Calculations on the etch step (*O)3Hf(OH) + HCl(g) → (*O)3HfCl + H2O(g) (HCl replacing OH; Hf in place of the reacting Si atom) on low-cristobalite SiO2(101) carrying 4.9 single silanol (≡Si–OH) sites per nm² (1.63 nm² surface cell) with r²SCAN+rVV10 yield an interatomic distance between the newly bonded Hf and Cl atoms in the product of 2.35 angstrom.
Calculations on the etch step *Hf + *NH2 + HCl(g) + H2O(g) → *Hf-Cl + H2O(g) + NH3(g) (HCl turning NH2 into NH3, with H2O as the proton's relay) on aminated monoclinic HfO2(001) with bridging NH2 and OH densities of 3.8 and 3.8 nm⁻² (1.06 nm² surface cell) with r²SCAN+rVV10 (remark: the surface is metastable, as it has a lower form) yield a new hafnium–chlorine bond length in the product of 2.53 angstrom.